{"formula": "tetragonal CaLa2Ta2N6", "sg": "I4/mmm", "xc": "r²SCAN", "electronic part of the relative permittivity (εel)": 9.41, "ionic dielectric constant": 63.7, "optical index n": 3.07, "double refraction": 0.510, "reflectance in the transparent region below the gap": 0.258, "electronic polarizability [Å³ per formula unit]": 28.6}
{"formula": "ScInS3", "sg": "Cmc21", "xc": "r2SCAN and r2SCAN+rVV10", "electronic part of the relative permittivity (εel)": 6.19, "ionic dielectric constant": 6.04, "optical index n": 2.49, "double refraction": 0.392, "reflectance in the transparent region below the gap": 0.182, "electronic polarizability [Å³ per formula unit]": 17.6}